(10-12)-oriented GeSiTe3 surface (P-31m, trigonal) by r2SCAN+rVV10 => surface energy 0.3 J/m²
(111)-oriented Dy2AlGe surface (Amm2, orthorhombic) by r2SCAN => surface energy 1.2 J/m²